r2SCAN+rVV10 run on HfZr2CN2 [Imm2] finished: formation energy = -1.76 eV/atom
GGA-PBEsol run on Na2CrOCl5 [Cm] finished: volume = 23.5 Å³/atom
TM run on full-Heusler ScNi2In finished: volume = 14.9 Å³/atom
r²SCAN run on AgCuTlInSe4 [I-4] finished: volume = 26.8 Å³/atom